Q: What does PBE against the same structure give for CoP2 (space group No. 58) (compare: structure)?
A: The PBE energy above the lower-lying structure in the trial's report is 35 meV/atom.

Task: estimate the PBE against the same structure result for CsCl-type AuLu (compare: structure).
Answer: PBE energy above the lower-lying structure in the trial's report 4 meV/atom

Q: What does PBE against the same structure give for rock-salt HfN (compare: structure)?
A: The PBE energy above the lower-lying structure in the trial's report is 22 meV/atom.

Q: What does PBE against the same structure give for STi (space group No. 194) (compare: structure)?
A: The PBE energy above the lower-lying structure in the trial's report is 49 meV/atom.